DFT results

MgCdSi2P4 (I-4), +2.4% biaxial strain in the (001) plane, other dimensions held by HISS (remark: without LO-TO splitting) -> highest optical phonon frequency at Γ 483 cm⁻¹